Simulation summary

PW91 predicts that a (10-10)-oriented film of InAs (indium monoarsenide) (~8 Å thick) has a conduction band minimum below the vacuum level of 4.2 eV.
PBE+D3(BJ) predicts that the (010) surface of Al5GaSb6 in #8 (19.8 Å thick layer) (remark: doubtful: it includes the strain energy of another functional's geometry) has a surface energy γ of 0.8 J/m2.
DFT-PBE gives TaWCN in #8 a D(E) averaged from about 0.4 eV below to about 0.4 eV above EF of 0.107 states/eV per atom and a TaWN2–TaWC2 mixing energy (Pmm2 endmembers as reference) of -178.4 meV atom⁻¹.
DFT-PBEsol gives NiCu in #221 a D(E) averaged from about 0.4 eV below to about 0.4 eV above EF of 0.993 states/eV per atom, a spin polarisation near the Fermi level of -26.92 % and a maximum local spin moment of 0.184 μ_B.
DFT-PBEsol gives the (10-11) surface of BaCd2Sb2 in P-3m1 (7.3 Å film) an ionization potential of 3.8 eV.
vdW-DF-C09 gives C substituting for N (site 5 of 8) in GeSi2N4 in Pm (1 in 16) (remark: doubtful: it includes the strain energy of another functional's geometry) an energy of substitution of 3.6 eV.
DFT (LDA) gives NaSbSeTe in #160 an electron effective mass m* of 0.14 m_e.
DFT-PBEsol gives Rb2SBr3I3 in R3m a ρ of 4.401 g/cc, a mean nearest-neighbour distance of 2.852 Å, a lattice parameter a of 7.643 Å, a cell length c of 18.42 Å and an avg. distance from Rb to its 12 NNs of 3.803 Å.